Zr2Ta2WC5 (C2/m), neutral H(i) defect, 30-atom cell, from the pure elements by HSE (remark: doubtful: it includes the strain energy of another functional's geometry) → E_form 1.5 eV